{"compound": "Ga vacancy near the interface of Al2O3 on GaN(0001)", "system": "6.1 Å into GaN from interface 1, Ga-face GaN (0001) / Al2O3, 4-fold N coordination", "method": "DFT-HSE06", "remark": "one site in one model; the defect moves or rebonds away from this site; not converged with the cell's size; this method missed its lab check", "(+4/+3) charge transition level above the VBM of GaN [eV]": 0.27, "trap level (+4/+3) below EC of GaN [eV]": 2.94, "(+4/+3) charge transition level above the a-Al2O3 VBM [eV]": 0.64, "depth of the (+4/+3) defect level below the conduction band edge of amorphous Al2O3 [eV]": 4.80, "(+3/+2) charge transition level above the VBM of GaN [eV]": 1.00, "trap level (+3/+2) below EC of GaN [eV]": 2.21}
{"compound": "O vacancy close to the SiO2/GaN interface for the two polar orientations of GaN", "system": "SiO2/GaN interface #1 (Ga-polar, (0001)), 3.6 Å on the amorphous SiO2 side, bonded to 2 Si", "method": "DFT-r2SCAN", "remark": "one site in one model; a metastable level in HSE06; a nearby site is lower; a lower state of another sort isn't counted; not converged with the cell's size; the same calculation in HSE06 missed its lab check", "(+2/+1) charge transition level above the VBM of GaN [eV]": 1.92}